Calculated properties

HSE06 (relaxed in HSE06) gives Cl on O's site in amorphous In-Zn oxide (In:Zn = 5:1) (remark: a learned potential made the glass; not checked against measurements; the sites that gave a value needn't be typical; some of the neutral vacancies are shallow in r2SCAN, and may ionise in a larger cell) a standard deviation over sites of the Fermi level, counted upwards from the conduction band minimum, at which the ion takes two electrons and parts into a neutral O vacancy and a distant ion (charge +1) of 0.51 eV.
GGA-PBEsol predicts that W substituting for Co at the coincidence interface of Si-terminated CoSi2(111) with Ta-terminated WC-type TaN(0001) (one solute atom per 0.86 nm², matched at 7:12 surface cells, rotated by 10.9°, TaN strained by -2.2% and -2.2%) (remark: the same calculation in r2SCAN missed its lab check; an idealized interface, with no sites tried inside the TaN; the conductor would break within itself first) has an effect of solute on work of separation, per solute atom, Rice-Wang (positive = cohesion-enhancing, negative = embrittling), TaN-side fracture surface carrying the solute of 2.90 eV.
r²SCAN predicts that N on O's site with added H near the interface of amorphous Al2O3 on amorphous InGaZnO4 (2.5 Å into the amorphous InGaZnO4 from interface 1) (remark: one site in one model; shallow levels aren't counted; the passivant doesn't stay bonded at the defect; includes a wider rearrangement of the stack; a more oxidized form may be more stable) has a preferred charge state for a Fermi level at the valence band top of amorphous InGaZnO4 of 6 e.
LAK with a full core hole on r²SCAN geometries predicts that an O atom (neighbours Ga at 1.84 Å (which has 4 O), Zn at 1.90 Å (3 O), Zn at 1.95 Å (4 O); 2.86 Å from the defect) at an O vacancy (charge 0; the missing O was bonded to 4 Zn; nearest metals Zn at 1.6 Å, Zn at 1.7 Å, Zn at 1.7 Å, Zn at 2.0 Å and Zn at 3.1 Å) in amorphous gallium-zinc oxide (1:5 Ga:Zn) (1 eV broadening, energies calibrated against the measured ZnO peak) (remark: such values missed their lab check; a learned potential made the glass) has a photon energy at which the O K-edge absorption cross section first reaches 0.25 Mb of 531.64 eV, an O K-edge XAS centroid (528–548 eV) of 538.68 eV, a 1st peak energy in O K-XANES (of 3 peaks) of 533.5 eV, a photon energy of O K-edge absorption peak 2 of 3 of 536.2 eV and an energy of the 3rd of 3 peaks in the O K-edge XAS spectrum of 543.0 eV.
r²SCAN predicts that dissolved Ge in ZrN (space group #225) (element-rich limits at μi = μi(pure element) or where a vacancy formation energy reaches zero, other compounds neglected) (remark: not checked against measurements) has a Zr-rich equilibrium activation enthalpy of interstitial diffusion, with its most stable site as the zero of energy of 8.68 eV and a N-rich equilibrium activation enthalpy of interstitial diffusion, with its most stable site as the zero of energy of 8.15 eV.
G0W0@ωB97X-D3(BJ)//ωB97X-D3(BJ) gives gaseous AsF2Br (name: bromodifluoroarsine) a binding energy of occupied level 1, counted from the highest, with levels of like energy grouped of 11.3 eV, a binding energy of occupied level 2, counted from the highest, with levels of like energy grouped of 11.5 eV, a binding energy of occupied level 3, counted from the highest, with levels of like energy grouped of 11.9 eV, a binding energy of occupied level 4, counted from the highest, with levels of like energy grouped of 14.7 eV, a binding energy of occupied level 5, counted from the highest, with levels of like energy grouped of 15.2 eV and a binding energy of occupied level 6, counted from the highest, with levels of like energy grouped of 15.6 eV.
ωB97M-V/SMD//B3LYP-D4 predicts that cleavage of Si-C in Si(OH)3-CF3(aq) under acid hydrolysis by H3O⁺, cluster model of an as-deposited or plasma-exposed low-k dielectric film (1 M etchant, 3 more waters treated explicitly, associative channel) (remark: this method missed its lab check; the change with temperature is unreliable; probably too high, as the hydronium must stay beside the bond) has an activation free energy at 80 °C (largest rise from the reactants or any earlier minimum) of 159.2 kJ/mol, a log10 of the reaction rate per bond in 1/s from the Eyring equation at 80 °C with 1 M etchant of -10.7, an activation free energy at 160 °C (largest rise from the reactants or any earlier minimum) of 177.8 kJ/mol and a log10 of the reaction rate per bond in 1/s from the Eyring equation at 160 °C with 1 M etchant of -8.5.
r²SCAN+rVV10//rev-vdW-DF2 gives the reaction MoO2(acac)2(g) + H2(g) → Mo(s) + 6 CO(g) + 4 CH4(g) (acac: acetylacetonate) (remark: this method missed its lab check, putting depositions too far uphill) an electronic energy change of the reaction, ΔE of 6.65 eV, a ΔG at 200 °C with each gas at 1 bar of 0.27 eV, a ΔG at 300 °C with each gas at 1 bar of -0.95 eV and a ΔG at 400 °C with each gas at 1 bar of -2.15 eV.
harmonic transition-state theory on RPBE//rev-vdW-DF2 gives cyclo[CH2CH2CH2CHCH]* + * → cyclo[CH2CH2CHCHCH]* + H* on RuAl(110) (Al/Ru-terminated) a log10 k_fwd (s⁻¹) at 200 °C of 9.4, a log10 k_fwd (s⁻¹) at 300 °C of 10.0, a log10 k_fwd (s⁻¹) at 400 °C of 10.5, a log10(k_rev/s⁻¹) at 300 °C, per site at unit coverages of 8.0 and a log10 of the probability of reaction per surface impingement from the gas at 300 °C of -5.2.
LDA gives polar orthorhombic (Pca21) ZrO2 with La on 6.25% of the cation sites and compensating vacancies on 1.56% of the O sites ((001) film at 0% biaxial strain, one quasi-random Zr30La2O63 cell, uniform polarization reversal with oxygen crossing the cation planes, through Pbcm) (remark: not checked against measurements) a barrier height for polarization switching of 126.9 meV per formula unit, a reaction energy of polarization switching, E_final − E_initial, without dopant rearrangement of 4.2 meV per formula unit and a Ps = ΔP/2 along the c axis of 65.9 μC/cm².
HSE predicts that substitutional Au on the Ti site in tetragonal SrTiO3 (net magnetization 1 μB (q = -2), 0 μB (q = -3)) (remark: one charge is never the lowest (negative U); depends on the cell's size; may include a distortion of the host itself; such values missed their lab check) has a reorganization energy in charge state -2, from the optimized geometry of charge state -3 of 1.53 eV and a reorganization energy in charge state -3, from the optimized geometry of charge state -2 of 1.78 eV.
RPBE//r²SCAN+rVV10 predicts that the etch step (*O)3Si(CF3) + HCl(g) → (*O)3SiCl + CHF3(g) (HCl replacing CF3) on (101) surface of α-cristobalite SiO2 with a single-silanol density of 4.9 nm⁻² (1.63 nm² supercell) (remark: not checked against measurements) has a reactant adsorption energy (negative if bound) of -0.07 eV.
r²SCAN predicts that an O atom (bonded to 3 In and 1 Ga; 3.73 Å from the defect) at an O vacancy with one H 2.9 Å away (charge -1; as H on metal; the missing O was bonded to 2 In, 1 Ga and 1 Zn; the metals nearest to the vacant site are Ga at 1.4 Å, In at 2.0 Å, In at 2.2 Å, Zn at 2.4 Å and Ga at 3.2 Å) in non-crystalline In–Ga–Zn oxide with [In]:[Ga]:[Zn] = 3:1:1 (remark: such values missed their lab check; a learned potential made the glass; the structure isn't a minimum in HSE06; it may ionize in a larger cell; metals trap two of the electrons, and in HSE06 such forms are almost never as stable as charge +1) has a ¹⁷O quadrupolar coupling constant C_Q of -2.22 MHz and an electric-field-gradient (EFG) asymmetry η of 0.69.
r²SCAN on HSE06 geometries gives the H-Ga pair (H_i–Ga_Sn) in rutile SnO2 (space group #136) (charge +1, spin 1/2, about C1 symmetry, nucleus: Sn with 6 O at 2.03 to 2.22 Å, 4.9 Å from the atom with the most spin) an integrated spin magnetization in the atom's Voronoi volume of 0.000 electrons.
optB88-vdW//rev-vdW-DF2 predicts that the reaction Rh(Me-amd)(CO)2* → Rh(Me-amd)(CO)* + CO* on Rh(111) precovered with 11.4 Al per nm² (1.57 nm² cell, Me-amd: N,N'-dimethylacetamidinate) (remark: the same calculation in rev-vdW-DF2 missed its lab check on clean surfaces' barriers; the layer has a lower arrangement that the search missed; the barrier may be far too high, as the path may not begin at the reactant's lowest pose; the surface itself rearranges; the search may have missed a lower arrangement of the layer; only an estimate, as no saddle converged; it binds differently on the clean surface) has an ETS(covered) − ETS(clean), both relative to the gas phase of 0.08 eV.
RPBE//r²SCAN+rVV10 predicts that the etch step Cl2(g) → Cl (on a further Ge) + Cl (on a further Ge), with the surface's Ge-Ge and Ge-Ge parted, and Ge-F formed (the first reaction of Cl2 near the Ge-Ge back bond of (*Ge)GeF3; once the site has reacted with 2 F2) on Ge(111), with one F on each top Ge atom (1.25 nm² cell) (remark: r2SCAN+rVV10 missed its lab check on barriers; an adsorbed atom starts beneath the surface; another bond may react more easily) has an activation energy from the adsorbed state of 0.85 eV, an ETS − E_separated reactants of 1.43 eV and a maximum energy climb along the reaction path, from any state to a later one of 1.43 eV.
r²SCAN+rVV10 gives rutile-structured TiO2 with 2 indium substituted for titanium and 2 interstitially incorporated hydrogen per 8 formula units (lowest-energy configuration found, zero stress, space group Pm) (remark: not checked against measurements; another form of the cell is lower in this method) a relative contribution of O orbitals to the VB edge of 0.98, a Ti character of the CBM of 0.79, an In character of the CBM of 0.13 and an O character of the CBM of 0.08.
rev-vdW-DF2//r²SCAN+rVV10 gives the reaction O-H* + O-In(OH)2* → (O)2In(OH)* + H2O (condensation; following O-H* + InMe3 → O-InMe2* + CH4 and then O-InMe2* + H2O → O-InMe(OH)* + CH4 and then O-InMe(OH)* + H2O → O-In(OH)2* + CH4; the grafted In is bonded to one O and two OH of the surface) on hydroxylated α-Al2O3(0001), with 15.3 bridging OH per nm² (1.37 nm² surface cell) (remark: not checked against measurements) an E(separated products) − E(initial state) of 1.25 eV, a ΔE_rxn,sep at the best site found of 1.00 eV, a reaction energy excluding product desorption of 0.61 eV and a ΔE_des (gaseous product) of 0.64 eV.
r²SCAN gives an O atom (bonded to 1 In and 2 Ga; 3.70 Å from the defect) at an O vacancy (charge +2; the missing O was bonded to 2 In and 1 Ga; nearest metals Ga at 2.1 Å, In at 2.3 Å, In at 3.2 Å, In at 3.2 Å and Zn at 4.0 Å) in low-density amorphous InGaZnO4 (4.75 g/cm³) (remark: such values missed their lab check; a learned potential made the glass; includes a lasting rearrangement of the glass) a ¹⁷O quadrupolar coupling constant C_Q of 3.22 MHz and an electric-field-gradient (EFG) asymmetry η of 0.32.
r²SCAN+rVV10//rev-vdW-DF2 predicts that the reaction Rh(CH2CHCH2)(CO)2* → Rh(CO)2* + CH2CHCH2* on Si-terminated MnP-type RhSi(011) (axes b < a < c) precovered with 7.6 I per nm² (1.58 nm² cell) (remark: the same calculation in rev-vdW-DF2 missed its lab check on clean surfaces' barriers; the surface itself rearranges; the layer rearranges into a higher form than its reference, and a lower one may exist; only an estimate, as no saddle converged; it binds differently on the clean surface) has an ETS(covered) − ETS(clean), both relative to the gas phase of 5.02 eV.
HSE predicts that interstitial H near the interface of SiO2 on the polar faces of 4H-SiC (model 3) (1.7 Å into the 4H-SiC from interface 1, the Si face, (0001), of 4H-SiC against SiO2, bonded to 1 C at charge +1, bonded to 3 Si at charge -1) (remark: one site in one model) has a net magnetic moment (spin only) in charge state +1 of 0.00 Bohr magnetons, a shortest bond length of the H atom, to C, charge state +1 of 1.114 Å and an intrinsic atomic orbital charge, H atom, q = +1 of 0.12 e.
r²SCAN+rVV10 with HSE06 band edges predicts that substitutional Rh on the In site in In3AlAs4 (space group #215) (ordered alloy, under the most favorable growth conditions for the defect, Δμ_Rh = -1.31 eV and Δμ_In = -0.5 eV relative to the elemental phases) (remark: the defect may not keep this charge in a larger cell; not checked against measurements) has an energy of formation for net charge +3 with the electron chemical potential at the VBM of 2.96 eV and an energy of formation for net charge -2 with the electron chemical potential at the VBM of 5.10 eV.
PBEsol on r²SCAN+rVV10 geometries gives a freestanding (111)-oriented cubic Fm-3m ZrO2 thin film with a thickness of 5 cation layers (2 × (O → 2 F) per face per cell, cell area 45 Å²) (remark: not checked against measurements; the film left that phase as it relaxed, and what it became depends on the search; the bare film was held to its symmetry) a ΔE per O → 2 F exchange vs. the bare slab (HF in, H2O out, negative if favorable) of -2.136 eV.
r²SCAN+rVV10//rev-vdW-DF2 gives MoBr2 adsorbed on Mo/Si-terminated tetragonal MoSi2(110) (remark: the same calculation in rev-vdW-DF2 missed its lab check) a formation energy w.r.t. Mo(s) + HBr(g) + H2(g) of -2.74 eV.
HSE06 + one-dimensional multiphonon theory gives substitutional Y on the Al site in w-AlN (net magnetization 1 μB (q = +1), 0 μB (q = 0)) (remark: such values missed their lab check badly, and real capture can be far faster) a direct non-radiative multiphonon capture cross-section for holes at 300 K, defect initially in charge state 0 of 1.7e-17 cm², a direct non-radiative multiphonon capture cross-section for holes at 150 K, defect initially in charge state 0 of 4.9e-18 cm², a direct non-radiative multiphonon capture cross-section for holes at 450 K, defect initially in charge state 0 of 3.5e-17 cm², a direct multiphonon hole capture coefficient at 300 K for the defect in charge state 0 of 1.6e-10 cm³/s and a local Arrhenius activation energy of the cross-section for capturing a hole at charge 0, near 300 K of 0.05 eV.
DD-PBE0 on HSE06 geometries gives the Cu-Ba pair (Cu_i–Ba_Hf) in monoclinic HfO2 (space group #14) (charge +1, spin 1, about C1 symmetry, nucleus: Ba with 8 O at 2.38 to 3.25 Å, part of the defect, 3.16 Å from the atom with the most spin) a quadrupole coupling constant eQV_zz/h of ¹³⁷Ba of -125 MHz and an integrated spin magnetization in the atom's Voronoi volume of 0.023 electrons.
r²SCAN+rVV10 gives the reaction N-GaEt2* + NH3 + NH3 → N-GaEt(NH2)* + C2H6 + NH3 (co-reactant's ligand exchange; following N-H* + GaEt3 → N-GaEt2* + C2H6; the grafted Ga is bonded to one N and one NH2 of the surface) on NH2/NH-terminated β-Si3N4(0001) (6.0 and 6.0 nm⁻², respectively) (1.50 nm² surface cell) a saddle-point distance R(H···N) of the bond formed in the reaction of 1.02 Å, a saddle-point distance R(H···C) of the bond formed in the reaction of 1.40 Å, a saddle-point distance R(Ga···N) of the bond formed in the reaction of 1.89 Å, a transition-state N-H bond length, shorter of the two bonds broken of 1.35 Å, an interatomic N-H distance at the TS for the longer of two bonds that break of 2.24 Å and a saddle-point distance R(Ga···C) of the bond broken in the reaction of 2.23 Å.
PBEsol on r²SCAN geometries gives the recoil ejection of MoO4 from the surface of monolayer of MoS2, then modified (S replaced by 2 O: 11.5 per nm²) (MoO4 with its shared ligands kicked outward normal to the surface, its Mo bonded to 2 surface O atoms and its O atoms making 3 bonds to surface Mo, Mo 1.85 Å under the uppermost atom, 1.40 nm², 0 K) (remark: not checked against measurements) a frozen-geometry removal energy E_rem of neutral MoO4 of 16.28 eV.
GGA-PBEsol predicts that wurtzite ZnO doped with 50% Ca on the cation sites (fully relaxed, single Zn24Ca24O48 SQS, single domain) (remark: the same calculation in r2SCAN+rVV10 missed its lab check; uncertain, as one strain is very soft) has a d33 of 91.6 pm/V, a d31 of -32.7 pm/V and a d15 of -5.0 pm/V.
HSE predicts that substitutional Hf on the Y site in cubic Y2O3 (space group #206) (charge 0, spin 1/2, on the Y site with 6 O at a mean 2.28 Å, about C1 symmetry, nucleus: Y with 6 O at 2.24 to 2.38 Å, 3.81 Å from the atom with the most spin) (remark: hardly checked against measurements for such a metal; the orbital term is left out, and may be large; the isotropic part lacks core polarization) has a ⁸⁹Y isotropic hyperfine coupling constant of -21.9 MHz and an Y-89 axial HFCC b (A∥ = a_iso + 2b) of -2.64 MHz.
ωB97X-D3(BJ) predicts that gaseous NbCl4(NEtMe)⁺ (doublet, cation of: tetrachloro(ethylmethylamido)niobium) (remark: the ion is at best metastable) has a max. bond angle Cl-Nb-N of 130 °.
HSE06 ΔSCF on r²SCAN+rVV10 geometries gives a surface Ga atom (bonded to 3 O, and to Cl of the adsorbate; 0.1 Å above the adsorbate-free surface's top heavy atom; one of 2 alike) beside the adsorbed product of the step TiCl4 → TiCl3* + Cl* on bare β-Ga2O3(010) (coverage 0.73 per nm²) (remark: its lab check passed, but had no case like this; the surface is metastable, as it has a lower form; its calibration, in a metal, may not carry over; the product may have lower forms) a Ga 2p3/2 binding energy (referenced to the vacuum level of the adsorbate-free surface, calibrated to one measured line) of 1123.28 eV.